Task: estimate the DFT-PBEsol result for Y3Pd2Al7 (R-3m).
Answer: energy of formation -0.7 eV/atom

Task: estimate the SevenNet-0+D3(BJ) (machine-learned potential) result for CAsF5N2OSe2 (P21/c).
Answer: energy of formation -1.0 eV/atom

Task: estimate the DFT-PBEsol result for ordered Sn0.25Ge0.75S0.25Te0.25Se0.5 (Amm2) (remark: doubtful: the cell's symmetry or starting geometry may have kept it from a lower structure).
Answer: energy of formation -0.2 eV/atom

Task: estimate the N12 result for SnPb5S3Te3 (Cm) (remark: doubtful: it includes the strain energy of another functional's geometry).
Answer: energy of formation -0.3 eV/atom

Q: What does PET-OMat-S (machine-learned potential) give for SmFeSn (P4/nmm)?
A: The energy of formation is -0.3 eV/atom.

Q: What does DFT-HSE06 give for PtVMoTe6 (Cm) (remark: doubtful: it includes the strain energy of another functional's geometry)?
A: The energy of formation is -0.4 eV/atom.

Q: What does DFT-PBEsol give for LaTiNbO6 (P-31c)?
A: The energy of formation is -3.2 eV/atom.

Q: What does DFT-PBEsol give for Ni3Au2AgBi2 (Amm2)?
A: The energy of formation is 0.2 eV/atom.

Q: What does DFT-r2SCAN give for VNbCo6 (P-6m2)?
A: The energy of formation is 0.0 eV/atom.

Q: What does DFT-PBEsol give for Pd12Sn3Sb (Fmm2)?
A: The energy of formation is -0.5 eV/atom.

Q: What does PET-OMat-S (machine-learned potential) give for Rh2BiAsS2 (P21)?
A: The energy of formation is -0.4 eV/atom.

Task: estimate the DFT-HSE06 result for Co3Au3Sn2 (Pm) (remark: doubtful: it includes the strain energy of another functional's geometry).
Answer: energy of formation 0.0 eV/atom

Task: estimate the DFT-r2SCAN result for CaNiSi2 (Cmcm).
Answer: energy of formation -0.6 eV/atom

Q: What does PET-OMAD-S (machine-learned potential) give for Sc2Te3 (Fmm2) (remark: doubtful: it includes the strain energy of another functional's geometry)?
A: The energy of formation is -1.2 eV/atom.

Task: estimate the DFT (LDA) result for Hf5Sb4 (I4/m).
Answer: energy of formation -0.5 eV/atom

Task: estimate the PET-MAD-S 1.6 (machine-learned potential) result for LiAgScAlSe4 (Aem2).
Answer: energy of formation -1.1 eV/atom